Computed values

formula & system & method & remark & F 1s binding energy (referenced to the vacuum level of the adsorbate-free surface, calibrated to one measured line) [eV] \\
\hline
hydroxylated α-Al$_{2}$O$_{3}$(0001) slab carrying 15.3 bridging OH groups per square nanometer of surface & F atom (bonded to P) of intact adsorbed PF5, coverage 0.73 per nm² & PBEsol ΔSCF on r2SCAN+rVV10 geometries & its lab check passed, but had no case like this; at best metastable, as a reacted form is lower; a bond of the surface opens & 690.85 \\
fluorinated monoclinic HfO2(-111), with 18.3 F per nm² & surface F atom (bonded to Hf, and to Hf of the adsorbate; 0.1 Å below the adsorbate-free surface's top heavy atom) beside intact adsorbed HfCl4, coverage 0.76 per nm² & r2SCAN ΔSCF on r2SCAN+rVV10 geometries & its lab check passed, but had no case like this; the surface is metastable, as it has a lower form; partly dissociated, with a bond stretched by over 18%; a bond of the surface opens & 691.96 \\